{"compound": "Cs₂NiO₂", "space_group": "I4/mmm", "method": "DFT-PBEsol", "largest spin moment on one atom [μB]": 1.181}
{"compound": "antifluorite Rb₂Se (1 1 0) surface", "space_group": "Fm3̄m", "system": "23.0 Å film", "method": "PBE0@PBE", "ionization energy [eV]": 4.43}
{"compound": "CdMg₄SeTe₄", "space_group": "R3̄m", "system": "neutral lithium at an interstitial site (Liᵢ), 30-atom cell, from the pure elements", "method": "rev-vdW-DF2", "remark": "doubtful: it includes the strain energy of another functional's geometry", "formation energy [eV]": -0.63}
{"compound": "Cd", "space_group": "Fm3̄m", "method": "DFT-PBE", "density of states within about 0.4 eV of the Fermi level [states/eV per atom]": 0.373, "elastic constant C11 [GPa]": 59.37, "elastic constant C12 [GPa]": 31.13, "elastic constant C44 [GPa]": -2.76, "shear modulus (Hill average) [GPa]": 6.00, "Young's modulus (Hill average) [GPa]": 17.28, "expt.": "Cd (hcp, P63/mmc): Young's modulus = 50 GPa; Cd (hexagonal, P63/mmc): shear modulus = 24 GPa"}